Simulation summary

Within DFT-HSE06, a B-site vacancy in BN in F-43m (in its lowest form at each charge) (remark: not checked against measurements) is found to have a transition level above the valence band top at a hydrostatic volume change of -1.5% (-1/-2) of 2.908 eV, a transition level above the valence band top at a hydrostatic volume change of +1.5% (-1/-2) of 2.839 eV, a transition level above the valence band top at -2% biaxial strain in the (001) plane in the most favourable orientation (-1/-2) of 2.895 eV, a transition level above the valence band top at +2% biaxial strain in the (001) plane in the most favourable orientation (-1/-2) of 2.666 eV, a transition level above the valence band top at -1% strain under uniaxial stress along [110] in the most favourable orientation (-1/-2) of 2.824 eV and a transition level above the valence band top at +1% strain under uniaxial stress along [110] in the most favourable orientation (-1/-2) of 2.836 eV. eta-Ni$_3$Ti (r2SCAN structure) was studied in LAK, where its product ρλ of resistivity and mean free path (constant mean free path, along a) equals 73.6 ×10⁻¹⁶ Ω m², its product ρλ of resistivity and mean free path (constant mean free path, along c) equals 39.4 ×10⁻¹⁶ Ω m² and its product ρλ of resistivity and mean free path (constant mean free path, from the conductivity's mean over directions) equals 57.1 ×10⁻¹⁶ Ω m². Within TASK on r2SCAN geometries, heavily antimony-doped 3C-SiC (F-43m) with 1.56% carbon-site substitution (7.6×10²⁰ cm⁻³) (periodic array of neutral dopants, at the undoped r2SCAN lattice, no spin-orbit coupling) (remark: not checked against measurements) is found to have a shift on doping of the lowest level into which the conduction band edge splits of -0.344 eV, a spectral weight of the lowest level into which the conduction band edge splits of 32 %, a shift on doping of the second-lowest level into which the conduction band edge splits of 0.025 eV and a spectral weight of the second-lowest level into which the conduction band edge splits of 66 %. The Re–vacancy pair (Re$_\text{Nb}$–V$_\text{Nb}$) in body-centered cubic Nb (in the lowest form on its migration path) was studied in RPBE (remark: the same calculation in PBEsol missed its lab check), where its lowest principal value of the elastic dipole (positive if it expands the crystal) equals -12.3 eV, its middle principal value of the elastic dipole (positive if it expands the crystal) equals -12.3 eV and its highest principal value of the elastic dipole (positive if it expands the crystal) equals -12.0 eV. Within r2SCAN+rVV10, (cyclopentadienyl)tris(dimethylamido)hafnium adsorbed on a full inhibitor layer of CF3COOH (bound by CF3COOH → C2O2F3* + ½ H2; 6.3 per nm²) on clean Ru(0001) surface (1.57 nm² cell) (remark: not checked against measurements; the adsorbed precursor is ionized, so this holds only at about one per cell) is found to have a molecular adsorption energy (negative if bound) of -0.90 eV. A Sn–vacancy defect pair (Sn$_\text{In}$–V$_\text{Ga}$) in GaInO$_4$Zn in P2/m (Ga and Zn ordered in rows, charge -1, spin 1/2, on the In site with 6 O at a mean 2.19 Å, about C1 symmetry, nucleus: Zn with 4 O at 1.94 to 2.00 Å, 1.97 Å from the atom with the most spin) was studied in DFT-HSE06 (remark: the sign means little, as η is near 1), where its quadrupole coupling eQVzz/h of ⁶⁷Zn equals 10.9 MHz and its field-gradient asymmetry η equals 0.92. Within DFT-r2SCAN, an O atom (bonded to 2 In and 1 Zn at 2.03 to 2.24 Å) in amorphous In-Ga-Zn oxide (In:Ga:Zn = 3:1:2) (defect-free, quenched sample 2) (remark: such values missed their lab check; a learned potential made the glass) is found to have a quadrupole coupling C_Q of ¹⁷O of -2.47 MHz and a field-gradient asymmetry η of 0.27. H_i defect in amorphous Ga-Zn oxide, cation ratio Ga:Zn = 2:1 (168-atom sample no. 1) was studied in DFT-r2SCAN (remark: a learned potential made the glass; not checked against measurements), where its mean energy over all O sites, relative to the most stable form found (charge +1) equals 0.73 eV and its standard deviation of the energy over all O sites (charge +1) equals 0.42 eV. Within harmonic transition-state theory on optB88-vdW//rev-vdW-DF2, the reaction MoO(CH3)F3* + H* → MoOF3* + CH4* on Mo(110) (remark: the same calculation in rev-vdW-DF2 missed its lab check on barriers; only an estimate, as no saddle converged) is found to have a log10 of the forward rate constant in s⁻¹ (200 °C, per site at unit coverages) of 1.1, a log10 of the forward rate constant in s⁻¹ (300 °C, per site at unit coverages) of 3.5, a log10 of the forward rate constant in s⁻¹ (400 °C, per site at unit coverages) of 5.2 and a log10 of the backward rate constant in s⁻¹ (300 °C, per site at unit coverages) of 0.5. Within rev-vdW-DF2, Ge in place of one Ta atom in the top plane of the Ta(110) surface (remark: this method missed its lab check on pure metals) is found to have a substitution energy (Ge taken from solid Ge, Ta returned to solid Ta) of -1.22 eV and a segregation energy (from the like site 4.6 Å deep, negative if this site is favored) of -0.86 eV. the gas-phase reaction AgCp + H2O → Ag(OH) + CpH was studied in PBE0-D3(BJ) (remark: not checked against measurements; the saddle lies below the separated products; the barrier from the reactants' complex may be much higher), where its activation enthalpy at 298 K (one step, from separated reactants) equals 17.2 kJ/mol and its activation entropy at 298 K and 1 bar (one step, from separated reactants) equals -156 J/(mol K). C on N's site next to interstitial H in β-Si3N4 in P63/m (in its lowest form at each charge) was studied in DD-r2SCAN (remark: the pair may not be bound; not checked against measurements), where its relaxation volume (charge -2, Fermi level at the valence band top) equals 7.8 Å³, its relaxation volume (charge -2, Fermi level at the conduction band bottom) equals 3.3 Å³, its slope of the formation energy with tensile biaxial strain in the (001) plane (charge -2, Fermi level at the valence band top) equals -231 meV/%, its slope of the formation energy with tensile strain under uniaxial stress along [100] (charge -2, Fermi level at the valence band top, minimum over orientations) equals -145 meV/% and its slope of the formation energy with tensile strain under uniaxial stress along [100] (charge -2, Fermi level at the valence band top, maximum over orientations) equals 17 meV/%. Within PBE0-D3(BJ)//ωB97X-D3(BJ), electron-impact ion-pair formation from gas-phase BiBr$_3$ giving BiBr$_2$⁺ and Br⁻ (remark: not checked against measurements) is found to have a thermochemical threshold energy at 0 K of 7.40 eV. Within DFT (LDA), polar orthorhombic (Pca21) Hf$_{0.5}$Zr$_{0.5}$O$_2$ with Ce on 6.25% of the cation sites ((111) film at -2% biaxial strain, one quasi-random Hf15Zr15Ce2O64 cell, uniform polarization reversal with oxygen crossing the cation planes, through Pbcm) (remark: the same calculation in r2SCAN+rVV10 missed its lab check; real films switch at far lower fields) is found to have an intrinsic coercive field from the path's steepest slope (forward) of 17.4 MV/cm and an intrinsic coercive field from the path's steepest slope (backward) of 15.8 MV/cm. a bilayer of MoSSe (Se-Mo-S from the bottom) on MoSSe (S-Mo-Se from the bottom) sliding from AbA BaB to AbA CbC stacking (sites lettered from the bottom, anions in capitals) was studied in DFT (LDA) (remark: not checked against measurements), where its lattice constant (fixed at the lone layer's) equals 3.182 Å, its sliding barrier (out of AbA BaB stacking) equals 41.38 meV per unit cell, its sliding barrier per area (out of AbA BaB stacking) equals 4.721 meV/Å², its sliding barrier (out of AbA CbC stacking) equals 0.94 meV per unit cell and its peak interlayer shear stress (out of AbA BaB stacking) equals 915 MPa. CH$_2$CH$_2$CHC* → CHCH$_2$CHC* + H* on Ir(211) was studied in r2SCAN+rVV10//rev-vdW-DF2 (remark: the same calculation in rev-vdW-DF2 missed its lab check), where its activation barrier from the adsorbed reactant equals 0.34 eV. CaPdSn2 in Cmcm (r2SCAN structure, axes a < c < b) was studied in PBEsol + Boltzmann transport with a constant mean free path (remark: not checked against measurements), where its transverse orbital magnetoresistance Δρ/ρ (averaged over three axes, with field times mean free path at 100 T nm) equals 2.0 %, its transverse orbital magnetoresistance Δρ/ρ (averaged over three axes, with field times mean free path at 1000 T nm) equals 39 %, its longitudinal orbital magnetoresistance Δρ/ρ (averaged over three axes, with field times mean free path at 100 T nm) equals 0.83 % and its longitudinal orbital magnetoresistance Δρ/ρ (averaged over three axes, with field times mean free path at 1000 T nm) equals 17 %. Within PBE0-D3(BJ) on r2SCAN+rVV10 geometries, the reaction Si-C + HF → Si-F + H-C of one molecule with one Si-C bond in Si$_{32}$C$_{16}$O$_{48}$H$_{32}$ model of organosilicate glass (SiCOH) in which one bridge in four is CH$_2$ (at one 1.85 Å bond picked for a low transition state, with the attacked Si bonded to 2 O and 2 C, and the leaving C to 2 H and 2 Si at angles of 107°, 108° and 120° to the bond) (remark: not checked against measurements; the glass is a bond-switching model) is found to have an energy of the molecule beside the bond before it reacts (relative to the free gas and the empty glass) of -0.46 eV. A B–Ga defect pair (B$_\text{Si}$–Ga$_\text{Si}$) in diamond cubic Si in Fd-3m (charge 0, C3v symmetry, local vibrational mode: the only one, 2-fold degenerate) was studied in DFT-r2SCAN (remark: the structure may be metastable in r2SCAN; the ground state's spin is unsure; the structure changed as it relaxed; a nearby empty level may soften the modes too much), where its harmonic wavenumber equals 647 cm-1 and its harmonic wavenumber (64-site cell, one k-point) equals 649 cm-1. Within PBE0-D3(BJ)//ωB97X-D3(BJ), the Sc⁺ + Cl⁻ ion-pair channel in gas-phase electron–ScCl collisions (remark: not checked against measurements; a ground state's spin is unsure) is found to have a thermochemical threshold energy at 0 K of 7.46 eV. the Σ3 (441)/(225)[1-10] asymmetric tilt grain boundary in fcc Al was studied in RPBE (remark: the same calculation in r2SCAN missed its lab check), where its grain boundary energy equals 0.208 J/m². gaseous ZnEt(NiPr2)⁺ (doublet, cation of: (diisopropylamido)(ethyl)zinc) was studied in ωB97X-D3(BJ), where its Zn-C distance (center to ligand) equals 1.927 Å, its Zn-N distance equals 1.944 Å and its C-Zn-N angle equals 178 degrees. Within DFT-r2SCAN, an extra La atom in amorphous TiO2 (Fermi level at mid-gap) (remark: not checked against measurements; a learned potential made the glass) is found to have a most stable charge state of 3 e. the reaction HfCl$_3$(OSiH$_3$)(g) + e⁻ → HfCl$_2$(OSiH$_3$)(g) + Cl⁻(g) was studied in B2GP-PLYP-D3(BJ)//ωB97X-D3(BJ) (remark: not checked against measurements), where its thermochemical threshold energy at 0 K equals 1.81 eV.